monoclinic Cd4S2Se2TeZn [C2] by PBEsol → formation enthalpy -0.54 eV atom⁻¹
Ca3VN3 [Cmcm], (001) surface, 7.5 Å film by HSE06 → computed min. direct gap 0.705 eV
orthorhombic calcium magnesium vanadium oxide CaMgV4O10 [Amm2] by Hartree-Fock → max. atomic spin moment m_s 0.863 Bohr magnetons
Ba2Au6AgZn [C2/m], (010) surface, 13.8 Å film by HSE06 (remark: doubtful: it includes the strain energy of another functional's geometry) → specific surface energy 0.56 J m-2
tetragonal SbScTe [I4/mmm] by r2SCAN → computed E_LUMO − E_HOMO 0.000 eV
zinc-blende TeZn, Te-site S, 6.25% S doping by PBEsol → computed largest spacing between adjacent energy levels near the Fermi level 1.191 eV, computed E_LUMO − E_HOMO 1.191 eV; vs measured: undoped TeZn (zincblende, F-43m): band gap 2.3 eV
monoclinic Br3NbSe [P2/c], neutral Br monovacancy (site 3 of 3), cell size N_atoms = 40 by HSEsol → computed E_LUMO − E_HOMO 1.254 eV, total spin moment per cell 1 Bohr magnetons, max. atomic spin moment m_s 0.849 Bohr magnetons
In3SbS6 [P21/m], (010) surface, 3.8 Å film by PBEsol → CBM depth below vacuum 4.37 eV
orthorhombic Al4AsNP2 [Pmm2], neutral N monovacancy, cell size N_atoms = 32 by SCAN → total spin moment per cell 1 Bohr magnetons, max. atomic spin moment m_s 0.049 Bohr magnetons
(110) tetragonal Sc-Ru-In compound Sc2RuIn surface [P4/mmm], 9.2 Å thick layer by PBEsol → specific surface energy 1.62 J m-2
rhombohedral CI2Y2 [R-3m], neutral Y monovacancy, cell size N_atoms = 35 by r2SCAN+D3(BJ) → total spin moment per cell 3 Bohr magnetons
anti-ReO3-type NNa3 by rMS-RPBEl → electronic DOS in a window of about ±0.4 eV centered on the Fermi energy 0.695 states/eV per atom